DFT results

BEEF-vdW predicts that Zr₆AlSn (space group P4/mmm, #123) has an atomic volume of 21.8 Å³/atom.